Computed values

We ran r2SCAN meta-GGA on Li2HfTeO6 in R3 and found that its net magnetic moment μ is 0.00 μB per atom.
When La4N3F in Cmmm is calculated with r2SCAN+rVV10, the net magnetic moment μ is 0.00 μB per atom.